Computed values

With SCAN, we obtain for Nb2WTiO8 (Pm) a calculated band gap of 0.0 eV.
Calculations on P2Se5 (Fdd2) (+2.4% biaxial strain in the (100) plane) with optB88-vdW (remark: doubtful: the gap is so narrow that the bands may be inverted) yield an effective mass of electrons of 0.63 m0.